Simulation summary

CrMoCN [P-3m1, no. 164] by r2SCAN-L => calculated band gap 0.0 eV
V4PdIn [Cmmm, no. 65] by DFT (r2SCAN) => formation energy per atom -0.1 eV atom⁻¹
TaNbMn2Fe2 [Pmma, no. 51], (2,2) superlattice by v2-sregTM => density of states within about 0.4 eV of the Fermi energy 1.393 states/eV per atom
ZrSnPt2S2Se6 [Pm, no. 6], (1,1) superlattice by r2SCAN+rVV10 (remark: doubtful: it includes the strain energy of another functional's geometry) => formation energy per atom -0.7 eV atom⁻¹